Simulation summary

C2H7FeO8P (P21/c), (010) facet, H-terminated, with O beneath, from the bulk band edges by r²SCAN+U+rVV10 => ionisation energy 5.07 eV